Computed values

compound, case, functional, remark, "shortest Ge–As separation, defect charge 0 [Å]", germanium displacement from the lattice site in the 0 charge state [Å]
CuAu-I Ga0.5Al0.5As, "Ge replacing Ga (Ge_Ga), ordered alloy", r²SCAN, this charge state isn't settled, 2.53, 0.05